Computed values

- Ni6SbSi (P4/mmm), bismuth at the antimony position (Bi_Sb), 1/4 substitution: DFT-PBEsol energy of substitution 1.32 eV
- ScPdGe (P31m), Si substituting for Ge (next to 6 Pd and 3 Sc), 1 in 9: OFR2 DOS within ~0.4 eV of EF 0.531 states/eV per atom